DFT results

r2SCAN meta-GGA run on Ga2O3 in the amorphous state, O atom (bonded to 3 Ga; 3.39 Å from the defect) at an O vacancy holding one H (charge +1; as H on metal; the missing O was bonded to 3 Ga; nearest metals Ga at 1.7 Å, Ga at 1.9 Å, Ga at 2.5 Å, Ga at 3.1 Å and Ga at 3.5 Å) (remark: such values missed their lab check; a learned potential made the glass) finished: ¹⁷O quadrupole coupling C_Q (eQV_zz/h) = 5.77 MHz, asymmetry parameter η of the electric field gradient tensor = 0.44
ωB97M-V//ωB97X-D3(BJ) run on the gas-phase dissociative ionization e⁻ + IrCl3Br → IrCl2Br⁺ + Cl + 2 e⁻ (remark: not checked against measurements; a ground state's spin is unsure) finished: thermodynamic threshold (T = 0 K) = 11.65 eV